{"compound": "MoSn3S7Se", "space_group": "P3m1, No. 156", "method": "hybrid DFT (HSE06)", "DOS within ~0.4 eV of EF [states/eV per atom]": 0.154}
{"compound": "A15 Mo3Pt", "space_group": "Pm-3n", "method": "r2SCAN-L", "DOS within ~0.4 eV of EF [states/eV per atom]": 1.060}
{"compound": "CSi13", "space_group": "R3m, No. 160", "method": "DFT-LDA", "DOS within ~0.4 eV of EF [states/eV per atom]": 0.053}
{"compound": "ordered W2Si0.25Ge0.75", "space_group": "P422, No. 89", "method": "DFT-LDA", "DOS within ~0.4 eV of EF [states/eV per atom]": 0.662}